DFT results

With SCAN, we obtain for C49 HfSi2 (space group Cmcm) a density of states within about 0.2 eV of the Fermi level of 0.211 states/eV per atom.

Calculations on cubic scandium monoantimonide (space group Fm-3m, no. 225) (on the lattice of ScSe) with SCAN yield a density of states within about 0.2 eV of the Fermi level of 0.159 states/eV per atom and a mean Fermi velocity of 8.429 10⁵ m/s.

With DFT (PBE), we obtain for hcp cadmium metal (space group P6_3/mmc, no. 194) (+1.5% uniaxial strain along [11-20]) a density of states within about 0.2 eV of the Fermi level of 0.313 states/eV per atom, a mean Fermi velocity of 11.79 10⁵ m/s, an energy relative to the unstrained cell of 0.482 meV/atom and a uniaxial stress, positive in tension of 0.507 GPa.

Calculations on rhombohedral C2 Ge1 Sc4 (space group R3m, no. 160) with r2SCAN+rVV10 yield a density of states within about 0.2 eV of the Fermi level of 0.422 states/eV per atom.

With r2SCAN meta-GGA, we obtain for GeSb2Se2Te2 (space group R-3m) a density of states within about 0.2 eV of the Fermi level of 0.114 states/eV per atom.

With rev-vdW-DF2, we obtain for trigonal Nb1 Se3 Te1 W1 (space group P3m1, no. 156) (+2% uniaxial strain along [1-100]) a density of states within about 0.2 eV of the Fermi level of 0.540 states/eV per atom, an energy relative to the unstrained cell of 3.601 meV/atom and a uniaxial stress, positive in tension of 2.702 GPa.

Calculations on tetragonal Nb1 Ru1 (space group P4/mmm, no. 123) with DFT-LDA yield a density of states within about 0.2 eV of the Fermi level of 1.195 states/eV per atom and a mean Fermi velocity of 4.548 10⁵ m/s.

Calculations on trigonal Al2 C1 N1 Ti4 (space group P-3m1, no. 164) with MS2 yield a density of states within about 0.2 eV of the Fermi level of 0.412 states/eV per atom.

With r2SCAN meta-GGA, we obtain for trigonal Co5 Ni1 Pd2 (space group P3m1, no. 156) (+3% biaxial strain in the (0001) plane) a density of states within about 0.2 eV of the Fermi level of 0.849 states/eV per atom, a spin polarisation near the Fermi level of -66.07 % and a largest spin moment on one atom of 2.050 μB.

With TPSS, we obtain for tetragonal Ca1 Os1 S3 (space group I4/mcm, no. 140) a density of states within about 0.2 eV of the Fermi level of 0.446 states/eV per atom.

With vdW-DF-C09, we obtain for monoclinic N1 Ti1 W1 (space group Cm, no. 8) a density of states within about 0.2 eV of the Fermi level of 0.367 states/eV per atom.

With MS2, we obtain for orthorhombic Au1 H4 In1 (space group Cmmm, no. 65) a density of states within about 0.2 eV of the Fermi level of 0.070 states/eV per atom.

Calculations on rhombohedral ordered GaAs0.2Sb0.8 (space group R3m, no. 160) with DFT (PBEsol) yield a density of states within about 0.2 eV of the Fermi level of 0.028 states/eV per atom.

Calculations on VNbO4 (space group Imm2) with DFT-LDA (remark: doubtful) yield a density of states within about 0.2 eV of the Fermi level of 0.309 states/eV per atom and a spin polarisation near the Fermi level of 71.99 %.

Calculations on Ti3Sn (space group Fm-3m) with PW91 yield a density of states within about 0.2 eV of the Fermi level of 1.156 states/eV per atom and a mean Fermi velocity of 1.843 10⁵ m/s.

With DFT (PBEsol), we obtain for monoclinic Ag1 Au1 In4 Sn4 (space group C2, no. 5) (+2.4% biaxial strain in the (010) plane, other dimensions held) (remark: doubtful) a density of states within about 0.2 eV of the Fermi level of 0.479 states/eV per atom and an energy relative to the unstrained cell of 10.16 meV/atom.

Calculations on orthorhombic ordered Zr0.5Ti0.5Ge (space group Pmma, no. 51) (+4.5% shear strain between [010] and [001]) with DFT-LDA yield a density of states within about 0.2 eV of the Fermi level of 0.491 states/eV per atom.

Calculations on trigonal zirconium(IV) telluride (space group P-3m1, no. 164) with PBE+D3(BJ) yield a density of states within about 0.2 eV of the Fermi level of 0.337 states/eV per atom, a mean Fermi velocity of 5.361 10⁵ m/s, a Drude plasma energy (mean over directions) of 3.155 eV, a Drude plasma energy (in the basal plane) of 3.557 eV, a Drude plasma energy (along c) of 2.136 eV and a resistivity times mean free path, ρλ (mean over directions) of 28.63 10⁻¹⁶ Ω m².

With DFT-LDA, we obtain for monoclinic Ge1 Hf1 Si1 Zr1 (space group Pm, no. 6) a density of states within about 0.2 eV of the Fermi level of 0.312 states/eV per atom.

Calculations on orthorhombic platinum monosilicide (space group Pnma, no. 62) (on the lattice of NiSi) with RPBE yield a density of states within about 0.2 eV of the Fermi level of 0.202 states/eV per atom.

With DFT (PBE), we obtain for orthorhombic B2 Fe3 Pt1 (space group Fmm2, no. 42) a density of states within about 0.2 eV of the Fermi level of 0.570 states/eV per atom, a spin polarisation near the Fermi level of -16.23 % and a largest spin moment on one atom of 2.150 μB.

Calculations on rhombohedral Cu3 Ru1 (space group R-3m, no. 166) with DFT (PBE) yield a density of states within about 0.2 eV of the Fermi level of 0.767 states/eV per atom and a mean Fermi velocity of 4.305 10⁵ m/s.

Calculations on tetragonal H2 Li1 Zn1 (space group P4/mmm, no. 123) with WC yield a density of states within about 0.2 eV of the Fermi level of 0.154 states/eV per atom and a mean Fermi velocity of 9.228 10⁵ m/s.

With AM05, we obtain for orthorhombic Ge1 Ni1 Pt1 Si1 (space group Pmn2_1, no. 31) a density of states within about 0.2 eV of the Fermi level of 0.303 states/eV per atom.

With DFT (PBEsol), we obtain for Ag3In3SnSb (space group Pmm2) (+2.4% uniaxial strain along [010]) a density of states within about 0.2 eV of the Fermi level of 0.378 states/eV per atom and a uniaxial stress, positive in tension of 1.511 GPa.

Calculations on calcite-type vanadium(III) borate (no spin) with AM05 yield a density of states within about 0.2 eV of the Fermi level of 1.415 states/eV per atom.

With DFT (PBEsol), we obtain for SiSn (space group P3m1) a density of states within about 0.2 eV of the Fermi level of 0.176 states/eV per atom, a shear modulus (Hill average) of 26.90 GPa, a Young's modulus (Hill average) of 69.79 GPa, an elastic constant C11 of 89.53 GPa, an elastic constant C12 of 42.66 GPa and an elastic constant C13 of 33.34 GPa.

With AM05, we obtain for orthorhombic Mo1 Ru3 Si3 Zr2 (space group Amm2, no. 38) a density of states within about 0.2 eV of the Fermi level of 0.586 states/eV per atom.

Calculations on hexagonal Co3 Ge2 Nb3 Si1 (space group P-62m, no. 189) (-1% biaxial strain in the (10-10) plane) with DFT-LDA yield a density of states within about 0.2 eV of the Fermi level of 0.940 states/eV per atom and a largest spin moment on one atom of 0.003 μB.

With optB88-vdW, we obtain for hexagonal Ge1 Mo1 (space group P6/mmm, no. 191) a density of states within about 0.2 eV of the Fermi level of 0.628 states/eV per atom.

With TPSS, we obtain for GeSi7 (space group R3) a density of states within about 0.2 eV of the Fermi level of 0.098 states/eV per atom.

With DFT (PBE), we obtain for ZrTa2NbN4 (space group Cmmm) a density of states within about 0.2 eV of the Fermi level of 0.390 states/eV per atom.